Calculated properties

Ga3Bi [P63/mmc] was studied in r²SCAN-L, where its computed band gap equals 0.00 eV. Rh2In3 [P-3m1] was studied in DFT-HSE06, where its computed band gap equals 0.00 eV. Within DFT-HSE06, K5H3F2(010) surface [C2/m] (7.7 Å thick) is found to have a computed band gap of 3.34 eV. Within sX-LDA, InGa2AlO6(001) surface [C2/c] (10.4 Å thick) is found to have a computed band gap of 2.97 eV. Within r²SCAN+rVV10, the (110) surface of NiTaO4 [I41md] (7.0 Å film) is found to have a computed band gap of 0.52 eV. Within HSE12s, Sn2PtS6 [C2/m] is found to have a computed band gap of 2.06 eV. Ga2AlNAs2 [Cm] was studied in mBEEF, where its computed band gap equals 0.00 eV. Hf2Zr3TiFeSe2 [Cm] was studied in DFT-HSE06, where its computed band gap equals 0.00 eV. Ba5Sr4Mg [P4/mmm] was studied in HISS, where its computed band gap equals 0.00 eV. Within rev-vdW-DF2, a two-dimensional structure of ZrSnSe4 [P2/c] (2 layers thick) is found to have a computed band gap of 0.36 eV. Sc3TiIr4(110) surface [P4/mmm] (8.7 Å thick) was studied in HISS, where its computed band gap equals 0.00 eV. Within DFT-PBEsol, the (001) surface of Au2Ga5 [C2/c] (12.3 Å film) is found to have a computed band gap of 0.00 eV. La2Zn6Ge3(10-10) surface [P-62m] (13.2 Å thick) was studied in r²SCAN+SOC, where its computed band gap equals 0.00 eV. Within DFT-HSE06, MgLa3Al2(10-10) surface [P-3m1] (9.3 Å thick) is found to have a computed band gap of 0.00 eV. Within r²SCAN+SOC, MgHfZrPd(110) surface [P4mm] (11.5 Å thick) is found to have a computed band gap of 0.00 eV. Within TPSS, Li3Hg2In3SeS7 [P1] is found to have a computed band gap of 1.50 eV. Within DFT-PBEsol, Hf3Co2Cu(110) surface [P4/mmm] (8.9 Å thick) is found to have a computed band gap of 0.00 eV. Within HSE12, Cs4RbCuSb2 [R-3m] is found to have a computed band gap of 1.46 eV. A thin film exposing the (110) face of La4Sc (~8 Å slab cut parallel to {100} of the cubic parent structure, with Lu occupying the outermost La sites) was studied in HISS, where its computed band gap equals 0.00 eV. Ru2PtCuAl2(110) surface [P4/mmm] (6.4 Å thick) was studied in DFT-PBEsol, where its computed band gap equals 0.00 eV. Within PBEsol+DMFT, CuFe2S3 [Pnma] is found to have a computed band gap of 0.00 eV. Zr10ZnCdPb6 [P-31m] was studied in DFT-HSE06, where its computed band gap equals 0.00 eV. MgZrO3 [R3c] was studied in PBEsol+U, where its computed band gap equals 4.69 eV. Within r²SCAN+rVV10, SnGeSb4Te8 [C2/m] is found to have a computed band gap of 0.33 eV. HgZn4SeTe4(11-20) surface [R3m] (4.3 Å thick) was studied in HISS, where its computed band gap equals 3.18 eV. Mg3ZnO4(100) surface [Imm2] (5.2 Å thick) was studied in mBEEF, where its computed band gap equals 2.80 eV. Al2Se5 [C2/m] was studied in HSE06+D3, where its computed band gap equals 2.17 eV. Within TM, orthorhombic La2CoO4 [Cmce] is found to have a computed band gap of 0.00 eV. Within DFT-HSE06, TiRuCoGe(110) surface [F-43m] (6.3 Å thick) is found to have a computed band gap of 0.00 eV. Within HSE06+D3(BJ), Ga4Se3S [Cm] is found to have a computed band gap of 1.78 eV. V3Se2S2 [Cm] was studied in DFT-PBEsol, where its computed band gap equals 0.00 eV. Within HSE12s, FeNi3P2 [C2/c] is found to have a computed band gap of 0.00 eV.